crystal  symmetry  method  permittivity at 633 nm (ε1)  permittivity at 633 nm (ε2)
Mn3Pd4Sn  #139  DFT (r2SCAN)  -1.3  21